Calculations on NdTiNbO6 in P21/c with DFT (r2SCAN) (remark: 4f levels left out) yield a calculated band gap of 3.30 eV.

As measured, Ag1 C1 N1 S1 (C2/c) has a density of 4 g/cm³. With DFT (r2SCAN), we obtain for Ag1 C1 N1 S1 in No. 160 a density of 3.03 g/cc, a formation energy with respect to competing phases of 294 meV/atom and an E_coh per atom of 4.32 eV per atom.

With TASK, we obtain for F3 Ga1 Li1 in No. 162 a calculated offset of the lowest direct gap above the band gap from the TASK meta-GGA of 0.00 eV.

With DFT (r2SCAN), we obtain for Hf1 O4 Ti1 in No. 35 a hydrostatic piezoelectric strain constant of 12.4 pC/N, a minimum principal converse piezoelectric coefficient d with the field along the polar axis of -6.1 pC/N, a highest piezoelectric charge constant in shear of 15.8 pC/N and a maximum thickness-shear electromechanical coupling coefficient k² of 7.0 %.

With DFT (r2SCAN), we obtain for B6 Co2 Th1 in No. 71 a rigidity modulus of 163.8 GPa and a Young modulus of 401 GPa.

Calculations on BaMgSnS4 in I-4 with vdW-DF-cx yield a volume of 27.1 Å³/atom.

Calculations on Br1 F2 Rb1 in No. 12 with hybrid DFT (HSE06) yield a calculated minimum direct band gap of 5.08 eV.

Calculations on NaLiSb2Te4 in R-3m with DFT (r2SCAN) yield a ΔH_f of -0.52 eV per atom.